ωB97M-V/C-PCM//B3LYP-D4 run on cleavage of the Ge–Ge bond in Ge(GeH3)2(OH)-GeH3 (Ge cluster model) by HF in aqueous solution, microsolvated by 3 additional H2O, c(etchant) = 1 mol/L, direct path without an adduct (remark: this method missed its lab check; ωB97M-V's barriers for Ge and SiGe are far above those from measured etch rates) finished: Gibbs energy barrier at 25 °C (largest rise from the reactants or any minimum reached first) = 152.6 kJ/mol, log10 of the Eyring rate per bond in s⁻¹ (25 °C, 1 mol/L of etchant) = -13.9